Calculated properties

Task: estimate the Eliashberg theory (on r2SCAN's linear response, with PBEsol's spin-orbit correction) result for yttrium rhenium silicide (YRe$_{4}$Si$_{2}$) in Cmmm, no. 65 (spin-orbit: if heavy).
Answer: r2SCAN-based isotropic Migdal–Eliashberg critical temperature corrected for spin-orbit interaction where applicable 5.5 K, anisotropic Eliashberg T$_{c}$ (r2SCAN, with any spin-orbit correction) 6.0 K, electron-phonon coupling parameter λ$_{el}$-ph 0.75, α²F-weighted log-average phonon energy from r2SCAN, including any correction for SOC 16.2 meV, γ (r2SCAN, with SOC correction if any) 20.67 mJ/(mol K²) and clean-limit λ$_{L}$ (r2SCAN, SOC-corrected where applicable) 73 nm